DD-PBE0 on HSE06 geometries predicts that nickel in an interstitial position in α-Al$_2$O$_3$ (charge -1, spin 1/2, about C1 symmetry) (remark: this charge is never the stable one) has a total aluminum spin population of 0.29 electrons, a total nickel spin population of 0.22 electrons and a total oxygen spin population of 0.49 electrons.
r2SCAN on HSE06 geometries predicts that the calcium-scandium pair (Ca$_\text{Al}$–Sc$_\text{Al}$) in Al1 N1 (charge +1, spin 1, about Cs symmetry) has a total aluminum spin population of -0.01 electrons, a total calcium spin population of 0.10 electrons, a total nitrogen spin population of 1.91 electrons and a total scandium spin population of 0.00 electrons.